{"compound": "SrPbSe2", "space_group": "R-3m", "system": "on the lattice of CaPbSe2", "method": "MACE-MPA-0 (machine-learned potential)", "elastic constant C44 [GPa]": 45.84, "Poisson's ratio (Hill average)": 0.304, "longitudinal speed of sound in a polycrystal [km/s]": 3.851, "transverse speed of sound in a polycrystal [km/s]": 2.045, "elastic Debye temperature [K]": 222.6}
{"compound": "trigonal InGaAlP3", "space_group": "P3m1", "method": "GFN1-xTB (tight binding)", "elastic constant C44 [GPa]": 28.68, "Poisson's ratio (Hill average)": 0.299, "Vickers hardness (empirical estimate) [GPa]": 4.990, "longitudinal speed of sound in a polycrystal [km/s]": 5.623, "transverse speed of sound in a polycrystal [km/s]": 3.010, "elastic Debye temperature [K]": 351.4}
{"compound": "trigonal Ga5InAs6", "space_group": "P3m1", "method": "GFN1-xTB (tight binding)", "elastic constant C44 [GPa]": 20.69, "Poisson's ratio (Hill average)": 0.329, "Vickers hardness (empirical estimate) [GPa]": 3.377, "longitudinal speed of sound in a polycrystal [km/s]": 4.108, "transverse speed of sound in a polycrystal [km/s]": 2.072, "elastic Debye temperature [K]": 238.9}
{"compound": "TiNbCo4Al2", "space_group": "R-3m", "method": "PET-OMat-S (machine-learned potential)", "elastic constant C44 [GPa]": 104.6}
{"compound": "Li2TaOF5", "space_group": "P31", "method": "SevenNet-l3i5+D3(BJ) (machine-learned potential)", "elastic constant C44 [GPa]": 40.56, "Poisson's ratio (Hill average)": 0.233, "longitudinal speed of sound in a polycrystal [km/s]": 4.512, "transverse speed of sound in a polycrystal [km/s]": 2.663, "elastic Debye temperature [K]": 395.1}
{"compound": "HfZrSe4", "space_group": "I-4m2", "method": "DFT (PBEsol)", "remark": "doubtful", "elastic constant C44 [GPa]": 24.29, "Poisson's ratio (Hill average)": 0.212, "longitudinal speed of sound in a polycrystal [km/s]": 3.855, "transverse speed of sound in a polycrystal [km/s]": 2.331, "elastic Debye temperature [K]": 261.4}
{"compound": "trigonal MgCdZn4O6", "space_group": "P3m1", "method": "CHGNet 0.3.0 (machine-learned potential)", "elastic constant C44 [GPa]": 26.47, "Poisson's ratio (Hill average)": 0.371, "longitudinal speed of sound in a polycrystal [km/s]": 5.281, "transverse speed of sound in a polycrystal [km/s]": 2.390, "elastic Debye temperature [K]": 340.3}
{"compound": "ScTl3C3", "space_group": "P63/mmc", "method": "PET-OMat-S (machine-learned potential)", "elastic constant C44 [GPa]": 27.42}
{"compound": "tetragonal Sr2PbTiO6", "space_group": "P4/mmm", "method": "MACE-MPA-0 (machine-learned potential)", "elastic constant C44 [GPa]": 60.84}
{"compound": "rhombohedral MgSnAs2", "space_group": "R3m", "method": "SevenNet-0 (machine-learned potential)", "elastic constant C44 [GPa]": 9.32, "Poisson's ratio (Hill average)": 0.354, "longitudinal speed of sound in a polycrystal [km/s]": 3.666, "transverse speed of sound in a polycrystal [km/s]": 1.741, "elastic Debye temperature [K]": 190.0}
{"compound": "Hg6SeS2Te3", "space_group": "P31m", "method": "DFT (PBEsol)", "remark": "doubtful", "elastic constant C44 [GPa]": 10.69, "Poisson's ratio (Hill average)": 0.383, "longitudinal speed of sound in a polycrystal [km/s]": 2.825, "transverse speed of sound in a polycrystal [km/s]": 1.229, "elastic Debye temperature [K]": 132.4}
{"compound": "TlAlPAs", "space_group": "P3m1", "method": "MACE-MPA-0 (machine-learned potential)", "elastic constant C44 [GPa]": 18.62}